DFT-r2SCAN run on Si-doped α-Ga2O3 (space group R-3c), 1.56% Si on the Ga sublattice, 6.5×10²⁰ cm⁻³, periodically doped with neutral impurities, r2SCAN cell parameters from before doping (remark: the same calculation in HSE06 missed its lab check) finished: change from spin-orbit coupling in the optical effective mass (undoped host with as many electrons in rigid bands) = 0.0 %